DFT results

Within PBEsol, Co$_{4}$MoNb in F$\bar{4}$3m is found to have a ΔH$_{f}$ of -0.1 eV per atom.
Within HSE06, Rb2PdSSe in C2/m (C2/m order with 50% unlike pairs) is found to have a computed E$_{g}$ of 2.1 eV.
AlGaInSe$_{3}$ in Cm was studied in r2SCAN+D3(BJ), where its ΔH$_{f}$ equals -0.7 eV per atom.
Ga$_{4}$InP$_{4}$Sb in Imm2 ((001) plane strained biaxially by +1%) was studied in GFN1-xTB (tight binding), where its E$_{strain}$ equals 1.401 meV atom⁻¹ and its average in-plane stress (tensile positive) equals 0.928 GPa.
Fe5B2Ga in I4/mcm was studied in r2SCAN, where its electronic DOS in a window of about ±0.4 eV centered on the Fermi energy equals 0.514 states/eV per atom, its near-E$_{F}$ spin polarization equals -31.85 % and its highest spin moment of any atom equals 2.512 Bohr magnetons.
Within BEEF-vdW, Ga3AlSbAs3 in P3m1 is found to have a C$_{44}$ of 28.61 GPa, a Hill-averaged Poisson ratio of 0.238, an empirical Vickers hardness estimate of 5.220 GPa, a v$_{L}$ (polycrystal) of 4.614 km/s, a polycrystalline shear wave velocity of 2.705 km/s and a Debye characteristic temperature from elastic data of 302.9 K.
Within r2SCAN, HfAlGe in Cmcm (-1.5% biaxial strain in the (001) plane) is found to have a V/N of 17 Å³/atom.
Within PET-OMat-S (machine-learned potential), CoPt$_{2}$TiGe$_{2}$ in P$\bar{6}$m2 (pressure: 3 GPa) is found to have a V/N of 15 Å³/atom.
Within HSE12, Ni$_{8}$Co$_{4}$Fe in C2/m (pressure: 4 GPa) is found to have a magnetic moment of 1.3 μB/atom.
Within r2SCAN+rVV10, MoV$_{2}$Se$_{6}$ in P$\bar{6}$m2 (+2% uniaxial strain parallel to [11$\bar{2}$0]) is found to have a magnetic moment of 0.2 μB/atom.
Sc7Ge2Te2 in Imm2 (+1.5% uniaxial strain along [001], other dimensions held) was studied in r2SCAN, where its average nearest-neighbor distance ⟨d$_{NN}$⟩ equals 2.814 Å, its shortest Te nearest-neighbour distance equals 2.872 Å and its distance from Te to its farthest first-shell neighbor equals 3.084 Å.
BaYCo4P4 in P4/mmm (at 3 GPa) was studied in HSE06, where its bulk elastic modulus equals 139 GPa.